First-principles data

## amorphous oxide of Ga and Zn in the atomic ratio 1:2, O atom (bonded to 4 Zn; 3.76 Å from the defect) at an O vacancy holding one H (charge +1; as H on metal; the missing O was bonded to 1 Ga and 2 Zn; nearest metals Ga at 1.8 Å, Zn at 1.9 Å, Zn at 2.4 Å, Zn at 3.3 Å and Zn at 3.4 Å)
r²SCAN results
remark: such values missed their lab check; a learned potential made the glass
quadrupole coupling C_Q of ¹⁷O: 4.24 MHz
field-gradient asymmetry η: 0.57

## monoclinic ZrO2 (P21/c), Ca on Zr's site next to Ta on Zr's site, in its lowest form at each charge
DD-r2SCAN results
remark: not checked against measurements
relaxation volume (charge -2, Fermi level at the valence band top): 6.7 Å³
relaxation volume (charge -2, Fermi level at the conduction band bottom): 6.1 Å³

## bare TiO2 rutile (110) surface, surface Ti atom (bonded to 5 O, and to O of the adsorbate; 1.3 Å below the adsorbate-free surface's top heavy atom; one of 2 alike) beside reacted acetic acid (split into C2H3O2 (on Ti) and H (on O)), surface coverage 0.87 nm⁻²
r2SCAN ΔSCF on r2SCAN+rVV10 geometries results
remark: its calibration, in a metal, may not carry over; other products may be lower; less sure, as electrons probably drifted into a level that the hole pulls down; less sure for a transition metal in a compound
core-level Ti 2p3/2 binding energy (from the vacuum level of the adsorbate-free surface, calibrated to one measured line): 463.94 eV

## clean ZrN(100), ordered monolayer of the amine C18H39N (R-NH2 → RNH2*, R = octadecyl), surface density 3.18 molecules per nm², 1 in each cell
rev-vdW-DF2 results
remark: not checked against measurements
reaction energy per molecule (from the uncoated surface and the gas, negative if favourable): -2.44 eV
reaction energy per area (from the uncoated surface and the gas, negative if favourable): -7.8 eV/nm²
work function of the uncoated surface: 2.73 eV

## amorphous oxide of Ga and Zn in the atomic ratio 1:1, Ga atom (bonded to 4 O; 3.11 Å from the defect) at an O vacancy (charge +2; the missing O was bonded to 2 Ga and 1 Zn; nearest metals Zn at 2.5 Å, Ga at 2.9 Å, Ga at 2.9 Å, Zn at 2.9 Å and Ga at 3.1 Å)
LAK on r2SCAN geometries results
remark: such values missed their lab check; a learned potential made the glass; includes a lasting rearrangement of the glass
quadrupole coupling C_Q of ⁷¹Ga: 15.0 MHz

## diamond cubic Si (Fd-3m), vacancy of Si next to interstitial Li, charge +1, spin 1, about C3v symmetry, nucleus: Si with 4 Si at 2.36 Å, 5.82 Å from the atom with the most spin, mean of 3 alike
HSE06 results
remark: the isotropic part lacks core polarization
principal ²⁹Si hyperfine value (smallest in size): -3.41 MHz
principal ²⁹Si hyperfine value (middle in size): -3.68 MHz
principal ²⁹Si hyperfine value (largest in size): -6.48 MHz

## F-covered GaAs(110) at a coverage of 22.2 F atoms/nm², starting from the clean surface, removal of one surface atom as AsF3(g), 1.35 nm^2 surface supercell
rev-vdW-DF2//r2SCAN+rVV10 results
remark: not checked against measurements; a rebuilt layer, which a real surface needn't reach; an upper bound
removal energy (at the easiest site found, with any ligands taken from the surface): 1.83 eV

## cluster of 6 Nb atoms on a MoTe2 monolayer, minimum-energy configuration found, non-reacted with the surface
PBEsol results
remark: the same calculation in r2SCAN+rVV10 missed its lab check
energy per atom relative to the bulk metal: 2.36 eV
energy to split into adsorbed clusters of 3 and 3 atoms: 4.50 eV